With PBEsol, we obtain for Si: silicon with 1 As added and 3 Si removed, in charge state −2, structure 599a70 an energy from the start of -0.28 eV.